Formula  Space group  Functional  Result
CuSrBaGe₂Si  Fmmm  r²SCAN  CIE 1976 lightness 71; color coordinate a* -2; b* 0.00; chroma C* 2
TaRuRhO₆  P4₂nm  r²SCAN  rigidity modulus 98.7 GPa; elastic modulus (E) 263 GPa; Poisson ratio 0.33; density ρ 8.08 g/cm3; bulk modulus −V(∂P/∂V) 258 GPa; universal anisotropy index A^U 2.1
YAgTl₂Br₆  P2₁/c  r²SCAN+rVV10  calculated direct gap E_g^dir 3.63 eV; calculated band gap with SOC 3.40 eV
C₁₂H₂₈N₆NiS₂  P1̄  r²SCAN+rVV10  avg. Bader vol. (N) 12.5 Å^3; avg. Bader vol. (H) 6.0 Å^3; avg. Bader vol. (Ni) 9.6 Å^3; avg. Bader vol. (C) 8.6 Å^3; avg. Bader vol. (S) 29.4 Å^3